Crystal  Space group  System  Theory  Result
orthorhombic Na4AgCl5  Immm, no. 71  -  PBE  unit-cell parameter a 4.022 Å; lattice constant b 5.664 Å; c 19.98 Å; density 2.752 g/cm³; mean NN distance 2.822 Å; min. Na–1NN distance 2.816 Å
Cd4ZnTe5  R3m  -  PBEsol  unit-cell parameter a 4.527 Å; c 55.67 Å; density 5.813 g/cm³; mean NN distance 2.755 Å
tetragonal LiLaAu4Ge4  P4mm, no. 99  -  PBEsol  unit-cell parameter a 4.349 Å; c 10.69 Å; density 10.06 g/cm³; mean NN distance 2.656 Å
rhombohedral Sn2S3Te  R-3m, no. 166  -1% axial strain in the [11-20] direction  PBEsol  unit-cell parameter a 7.732 Å; c 17.79 Å; density 5.024 g/cm³; mean NN distance 2.636 Å; min. S–1NN distance 2.579 Å; longest S–neighbour distance in the first coordination sphere 2.610 Å